DFT results

In3GaSe3S [Pm], sheet, 2 layers
functional: DFT-LDA
remark: doubtful
EA: 4.8 eV

(110) zinc-blende SiGe surface, d_slab = 5.9 Å, hydrogen termination
functional: r2SCAN meta-GGA
EA: 3.1 eV

TiS3 [P21/m], sheet, 2 layers
functional: r2SCAN+D3(BJ)
EA: 5.1 eV

ZrSSe [C2/m], sheet, 2 layers
functional: HSE06@PBE
EA: 4.9 eV

monoclinic HfO2 [P21/c], (010) surface, 10.4 Å film
functional: RPBE
EA: 1.8 eV
experiment: HfO2 (phase not stated): electron affinity = 2.5 eV

(10-10) InN surface, 6.1 Å thick film
functional: DFT (PBE)
EA: 4.3 eV
experiment: InN (P63mc): electron affinity = 5.8 eV

(11-20) Ga2AlP3 surface [P3m1], 5.7 Å thick film
functional: DFT (PBE)
EA: 5.1 eV

(11-20) Hg2Zn3S4Se surface [R3m], 7.9 Å thick film
functional: PBEsol+D3
EA: 4.2 eV

(010) Sb4S3Te3 surface [Cm], 8.2 Å thick film
functional: DFT (PBEsol)
EA: 4.1 eV

RbBr, film with its surfaces parallel to the (001) planes, thickness ~10 Å, K replacing the outermost Rb atoms
functional: DFT (PBEsol)
EA: 1.8 eV

Al2CS [R3m], (11-20) surface, 6.9 Å film
functional: r2SCAN meta-GGA
EA: 3.6 eV

(111) cubic Ag2O surface [Pn-3m], 8.3 Å thick film
functional: HSE06 hybrid DFT
EA: 4.4 eV

(001) AlTaO4 surface [C2/m], 18.6 Å thick film
functional: DFT (PBE)
EA: 3.1 eV

(10-10) cinnabar-type HgSe surface, 9.8 Å thick film
functional: DFT-LDA
EA: 4.9 eV

zinc-blende InSb [F-43m], (110) surface, 13.7 Å film
functional: r2SCAN meta-GGA
EA: 3.8 eV
experiment: electron affinity = 4.59 eV (single crystal, (110) face, photoelectric threshold minus gap)

(100) CrTaO4 surface [Pmn21], 9.1 Å thick film
functional: DFT (PBEsol)
EA: 4.7 eV